Simulation summary

Compound	Space group	Case	Functional	Remark	Result
Br-precovered Mo(110) (6.2 Br per nm²) with adsorbed CH2	-	1.12 nm² cell	optB88-vdW//rev-vdW-DF2	the same calculation in rev-vdW-DF2 missed its lab check on clean surfaces	formation energy ΔEf with respect to gaseous CH4 and H2 0.41 eV; adsorption energy relative to that on the clean surface (positive = destabilized) 0.10 eV
YAG (Y3Al5O12)	-	Pd_Al defect, on the 16a site with 6 O neighbours at a mean 1.92 Å	r²SCAN with HSE06 band edges	such peaks were too low in GaN	Eem (radiative e⁻ capture, initial charge +1) 1.95 eV
S-substituted anatase TiO2(001) (3.1 O per nm² replaced by S, starting from the bare surface)	-	reaction O(surface) + H2S(g) → S(surface) + H2O(g), 1.28 nm² cell	HSE06//r²SCAN+rVV10	not checked against measurements; the starting surface has a lower form	mean reaction energy between 1.6 nm⁻² and this coverage -0.31 eV
m-HfO2	-	In_Hf–H_i, in its lowest form at each charge	r²SCAN	the pair may not be bound; not checked against measurements	relaxation volume ΔV_rel of the -2 charge state, Fermi energy at the valence band edge 9.6 Å3; relaxation volume at charge -2, Fermi level at the bottom of the conduction band 7.9 Å3; gradient of formation energy against tensile biaxial strain, (001) plane, charge -2, p-type limit (EF at VBM) -168 meV/%; dE^f/dε under [100] uniaxial tension, charge state -2, EF = EV -164 meV/%
4H-SiC	-	Mg_Si–Si_C, on the hexagonal site of Si and the quasi-cubic site of C, net spin 1 μB at charge +1 and 0 μB at charge 0, in a metastable form at charge 0	HSE	it has rearranged away from the named sites; one charge is never the lowest (negative U)	mass-weighted displacement ΔQ between charge states +1 and 0 3.15 amu^½ Å; maximum atomic displacement between charge states +1 and 0 0.43 Å
corundum (Al2O3)	-	Co_Al defect, charge +1, spin 1/2, about C3 symmetry, nucleus: O with 4 Al at 1.83 to 1.98 Å, 3.79 Å from the atom with the most spin, mean of 3 alike	HSE	-	smallest-magnitude principal value of the ¹⁷O hyperfine tensor -0.23 MHz; principal component of A(¹⁷O) with the second-largest magnitude -0.39 MHz; ¹⁷O HFC principal value Aii (greatest in magnitude) -1.58 MHz; core correction A1c to the ¹⁷O Fermi-contact hyperfine coupling 0.13 MHz
α-cristobalite SiO2(101) surface with 4.9 single silanols/nm²	-	etch step (*O)3SiF + HF(g) → (*O)2SiF2 + *OH (HF breaking the Si-O back bond; biaxially strained by -4%), 1.50 nm² cell	r²SCAN+rVV10	not checked against measurements	adsorption energy E_ads before reaction (negative = exothermic) -0.71 eV; energy of the product state with respect to the non-interacting reactants 0.15 eV; ΔEr for the best of the sites examined (separated reactants to product) -0.52 eV
amorphous In-Ga-Zn oxide (In:Ga:Zn = 1:3:6)	-	O atom (neighbours Ga at 1.82 Å (which has 3 O), Ga at 1.87 Å (4 O), Zn at 2.04 Å (4 O); 1.71 Å from the defect) at an O vacancy holding one H (charge 0; as H on metal; the missing O was bonded to 2 Ga and 1 Zn; nearest metals Ga at 1.7 Å, Zn at 2.0 Å, Ga at 2.3 Å, Zn at 3.2 Å and Ga at 3.3 Å)	HSE06 on r²SCAN geometries	not checked against measurements; a learned potential made the glass; this form is never the stable one in HSE06	¹⁷O a_iso -27.3 MHz; ¹⁷O hyperfine principal value (smallest in magnitude) -15.0 MHz; intermediate-magnitude ¹⁷O A-tensor principal component -15.6 MHz; largest-magnitude principal component of the oxygen-17 hyperfine interaction -51.3 MHz
EtCp adsorbed on Al-terminated NiAl(100)	-	-	optB88-vdW//rev-vdW-DF2	the same calculation in rev-vdW-DF2 missed its lab check	formation energy ΔEf with respect to gaseous CH4 and H2 4.58 eV
amorphous In-Ga oxide (In:Ga = 1:5)	-	O atom (bonded to 3 Ga; 3.98 Å from the defect) at interstitial H (charge -1; as a hydroxyl; nearest metals Ga at 2.2 Å, Ga at 2.3 Å, In at 2.7 Å, Ga at 3.3 Å and Ga at 3.6 Å)	HSE06 on r²SCAN geometries	such values missed their lab check; a learned potential made the glass; the structure isn't a minimum in HSE06; it may ionize in a larger cell; metals trap two of the electrons, and in HSE06 such forms are almost never as stable as charge +1	C_Q (e²qQ/h) of ¹⁷O 5.40 MHz
hydroxylated β-Ga2O3(010) at a terminal OH coverage of 5.8 nm⁻² and a bridging OH coverage of 5.8 nm⁻²	-	surface Ga atom (bonded to 4 O, and to 2 O of the adsorbate; 1.9 Å below the adsorbate-free surface's top heavy atom) beside the adsorbed product of the step OH* + AcOH → OAc* + H2O, coverage 0.73 per nm²	r²SCAN on r²SCAN+rVV10 geometries	the product may have lower forms	Bader effective charge of gallium in the ground state 1.98 e; Bader charge on Ga in the core-hole state, including the charge of the hole 2.38 e
O vacancy near the interface of HfO2 on SiO2 on Si(001)	-	3.6 Å into the amorphous HfO2 from interface 3, the second interface of SiO2 with HfO2, at a site bonded to 3 Hf, Fermi level at the VBM of Si, against O2 molecules	HSE	one site in one model; not checked against measurements	ΔEf, charge state +1 5.79 eV; ΔEf, charge state 0 6.31 eV
clean iridium (111) surface	-	ordered monolayer of the alkyne C12H5F17 (R-C≡CH → RCC* + ½ H2, R = 1H,1H,2H,2H-perfluorodecyl), 2.62 molecules per nm², 1 per cell	r²SCAN+rVV10 on rev-vdW-DF2 geometries	this kind of calculation missed its lab check; such changes were mostly too negative	work function shift ΔΦ on coating -0.61 eV
HfSiO4	I41/amd	Er on Si's site	DD-RSH-CAM	the carriers may be the host's own; a charge may not be stable; this method missed its lab check; 4f levels left out	(2+/3+) triple donor level above the valence band 1.26 eV; (2+/3+) triple donor level below the conduction band 7.63 eV
layered hexagonal (held flat) Al0.75Sc0.25N with Si on 6.25% of the cation sites and compensating vacancies on 2.08% of the cation sites	-	clamped to the wurtzite phase's (0001) plane at 0% biaxial strain, one quasi-random Al32Sc12Si3N48 cell	r²SCAN	the same calculation in HSE06 missed its lab check	theoretical electronic band gap (counting any defect levels) 2.27 eV
amorphous mixed oxide of indium, gallium and zinc in the atomic proportions 2:3:1	-	O atom (bonded to 2 Ga and 2 Zn; 3.09 Å from the defect) at interstitial H (charge +1; as a hydroxyl; nearest metals In at 2.5 Å, In at 2.6 Å, In at 2.8 Å, In at 2.9 Å and Ga at 3.1 Å)	LAK on r²SCAN geometries	such values missed their lab check; a learned potential made the glass	C_Q (e²qQ/h) of ¹⁷O 3.61 MHz
tetragonal SrTiO3	I4/mcm	Ir on Ti's site, net spin 1 μB at charge 0 and 0 μB at charge -1	r²SCAN	depends on the cell's size; may include a distortion of the host itself; such energies were too low in their lab check	Eem for electron capture at q = 0 (vertical, if radiative) 0.38 eV; vertical photoionization energy for electron emission from charge state -1 1.69 eV; classical (Franck-Condon) emission energy for radiative hole capture at charge -1 0.61 eV; vertical valence-band-to-defect transition energy, initial charge 0 1.92 eV
Ga vacancy near the buried interface between amorphous SiO2 (top) and amorphous InGaZnO4 (bottom)	-	2.6 Å into the amorphous InGaZnO4 from interface 1	HISS	one site in one model; the defect moves or rebonds away from this site; includes a wider rearrangement of the stack; an unsure charge correction; the same calculation in HSE06 missed its lab check	thermodynamic transition level ε(+3/+2) relative to the valence band maximum of amorphous InGaZnO4 1.07 eV
2H-AlN	-	Be_Al–Mg_Al, charge -1, spin 1/2, about Cs symmetry, nucleus: N with 3 Al at 1.84 to 1.87 Å and 1 Mg at 2.01 Å, 3.38 Å from the atom with the most spin, mean of 2 alike	DD-PBE0 on HSE06 geometries	-	¹⁴N isotropic hyperfine coupling constant 1.48 MHz; dipolar hyperfine coupling T of ¹⁴N (A∥ = A_iso + 2T) 1.52 MHz; site spin magnetisation (Voronoi-cell integration) 0.027 electrons
reaction ZrCpCl* → ZrCl* + (Cp)* on Al-terminated D023-ZrAl3(110)	-	-	r²SCAN+rVV10//rev-vdW-DF2	this method puts whole depositions too far uphill	ΔrE for separately adsorbed species 1.22 eV
a single Pt adatom on Au(100)	-	-	transition-state theory on RPBE with r²SCAN+rVV10's prefactor	the same calculation in r2SCAN+rVV10 missed its lab check on barriers; the prefactor is assumed, and may be tenfold off	exchange rate per path with a surface atom at 25 °C 1.3e+10 s⁻¹; exchange rate per path with a surface atom at 100 °C 3.7e+10 s⁻¹
reaction Ru(tmm)(CO)* → Ru(tmm)* + CO* on Al/Ru-terminated RuAl(110)	-	tmm: trimethylenemethane	optB88-vdW//rev-vdW-DF2	the same calculation in rev-vdW-DF2 missed its lab check	forward barrier Ea,fwd, referenced to the adsorbed reactant 0.26 eV
threefold-coordinated Si atom (O_3≡Si•) near the interface of SiO2 on polar 4H-SiC faces	-	4.6 Å into the amorphous SiO2 from interface 1, the Si face, (0001), of 4H-SiC against SiO2, total charge 0, reaction: Si• + H2S → Si-SH + H	HSE	one path at one site in one model; an end point may not be fully relaxed; not checked against measurements	ETS − E(DB⁰) − E(H2S, gas) 0.65 eV; EFS − E(DB⁰) − E(H2S, gas) 0.57 eV
cassiterite (SnO2)	-	Si_Sn defect, charge 0, D2h symmetry, local vibrational mode: the highest of 3, mostly of atoms other than the defect's Si, in a phonon gap	r²SCAN	-	fraction of the mode's kinetic energy on an O atom 1.88 Å from the defect's Si (larger fraction of 2 such atoms) 0.18; KE(O)/KE(mode) for O at 1.88 Å from defect Si (lower ratio of 2 such atoms) 0.18; proportion of the vibrational mode's kinetic energy carried by an O neighbour 1.85 Å away from the Si of the defect (greatest share of 4 such neighbours) 0.09; fraction of the mode's kinetic energy on an O atom 1.85 Å from the defect's Si (2nd largest fraction among 4 such atoms) 0.09; KE(O)/KE(mode) for O at 1.85 Å from defect Si (3rd highest ratio of 4 such atoms) 0.07; proportion of the mode's vibrational kinetic energy localized on one O neighbor 1.85 Å from the Si of the defect (4th highest of 4 such neighbors) 0.07